Computed values

When La4Ni2Al5 (P2/m, no. 10) is calculated with DFT-r2SCAN, the elastic constant (C44) is 33.6 GPa, the elastic constant (C55) is 20.0 GPa, the elastic constant (C66) is 28.3 GPa, the elastic constant (C15) is 9.0 GPa, the elastic constant (C25) is -0.3 GPa and the elastic constant (C35) is 6.0 GPa.
When Mg3Pd4Ga (I4/mmm) is calculated with DFT-r2SCAN, the elastic constant (C11) is 173 GPa, the elastic constant (C12) is 61.5 GPa, the elastic constant (C13) is 114 GPa, the elastic constant (C33) is 119 GPa, the elastic constant (C44) is 69.8 GPa and the elastic constant (C66) is 7.7 GPa.
We ran DFT-r2SCAN on Mg4Pt5In (P4/mmm, no. 123) and found that its elastic constant (C11) is 232 GPa, its elastic constant (C12) is 79.6 GPa, its elastic constant (C13) is 119 GPa, its elastic constant (C33) is 176 GPa, its elastic constant (C44) is 80.3 GPa and its elastic constant (C66) is 62.0 GPa.
We ran DFT-r2SCAN on La2IrB10 (Pbam, no. 55) and found that its elastic constant (C11) is 399 GPa, its elastic constant (C12) is 140 GPa, its elastic constant (C13) is 53.7 GPa, its elastic constant (C22) is 398 GPa, its elastic constant (C23) is 53.1 GPa and its elastic constant (C33) is 462 GPa.